r²SCAN shifted to the HSE06 gap run on Ra2ZnPuO6 in Fm-3m finished: long-wavelength limit of the optical refractive index n_∞ = 2.17, electronic dielectric constant = 4.72, refractive index at 589 nm = 2.25, photon energy hν at the 1 per micron onset of direct absorption = 2.75 eV, calculated absorption edge offset above E_g = 0.07 eV, photon energy hν at the 10 per micron onset of direct absorption = 3.99 eV
r²SCAN+U shifted to the HSE06 gap run on GdCr3(BO3)4 in R32 finished: long-wavelength limit of the optical refractive index n_∞ = 1.90, electronic dielectric constant = 3.59, refractive index at 589 nm = 1.93, double refraction at long wavelengths = 0.075, optical birefringence at 589 nm = 0.080, Abbe's number = 41
r²SCAN+U shifted to the HSE06 gap run on NiSbF5 in P-1 finished: long-wavelength limit of the optical refractive index n_∞ = 1.65, electronic dielectric constant = 2.71, refractive index at 589 nm = 1.67, double refraction at long wavelengths = 0.104, optical birefringence at 589 nm = 0.111, Abbe's number = 40
r²SCAN+rVV10 shifted to the HSE06 gap run on C7H9N in C2/c finished: long-wavelength limit of the optical refractive index n_∞ = 1.72, electronic dielectric constant = 2.97, refractive index at 589 nm = 1.76, double refraction at long wavelengths = 0.336, optical birefringence at 589 nm = 0.377, Abbe's number = 27
r²SCAN+rVV10 shifted to the HSE06 gap run on Rb2AgAmBr6 in C2/m finished: long-wavelength limit of the optical refractive index n_∞ = 1.90, electronic dielectric constant = 3.59, refractive index at 589 nm = 2.35, double refraction at long wavelengths = 0.141, optical birefringence at 589 nm = 0.734, photon energy hν at the 1 per micron onset of direct absorption = 1.99 eV
r²SCAN shifted to the HSE06 gap run on SrMgCu2H6 in C2/c finished: long-wavelength limit of the optical refractive index n_∞ = 2.32, electronic dielectric constant = 5.36, refractive index at 589 nm = 2.51, double refraction at long wavelengths = 0.143, optical birefringence at 589 nm = 0.250, photon energy hν at the 1 per micron onset of direct absorption = 2.44 eV
r²SCAN shifted to the HSE06 gap run on LiBiTi2O6 in R3 finished: long-wavelength limit of the optical refractive index n_∞ = 2.36, electronic dielectric constant = 5.57, refractive index at 589 nm = 2.46, double refraction at long wavelengths = 0.144, optical birefringence at 589 nm = 0.166, Abbe's number = 18
r²SCAN shifted to the HSE06 gap+SOC run on FrK5I6 in C2/m finished: long-wavelength limit of the optical refractive index n_∞ = 1.73, electronic dielectric constant = 2.98, refractive index at 589 nm = 1.77, double refraction at long wavelengths = 0.001, optical birefringence at 589 nm = 0.001, Abbe's number = 26
r²SCAN+rVV10 shifted to the HSE06 gap run on W3MoSe6S2 in P3m1 finished: long-wavelength limit of the optical refractive index n_∞ = 3.48, electronic dielectric constant = 12.1, refractive index at 589 nm = 4.31, double refraction at long wavelengths = 0.713, optical birefringence at 589 nm = 1.484, photon energy hν at the 1 per micron onset of direct absorption = 1.85 eV
r²SCAN shifted to the HSE06 gap run on strontium yttrium tantalate in I4/m finished: long-wavelength limit of the optical refractive index n_∞ = 1.96, electronic dielectric constant = 3.83, refractive index at 589 nm = 1.99, double refraction at long wavelengths = 0.019, optical birefringence at 589 nm = 0.020, Abbe's number = 38
r²SCAN shifted to the HSE06 gap run on La2Bi2O7 in P21 finished: long-wavelength limit of the optical refractive index n_∞ = 2.32, electronic dielectric constant = 5.38, refractive index at 589 nm = 2.26, double refraction at long wavelengths = 0.150, optical birefringence at 589 nm = 0.167, photon energy hν at the 1 per micron onset of direct absorption = 1.45 eV
r²SCAN+U shifted to the HSE06 gap run on CoCr3P6Te2O24 in P1 finished: long-wavelength limit of the optical refractive index n_∞ = 1.90, electronic dielectric constant = 3.61, refractive index at 589 nm = 1.98, double refraction at long wavelengths = 0.134, optical birefringence at 589 nm = 0.177, photon energy hν at the 1 per micron onset of direct absorption = 2.57 eV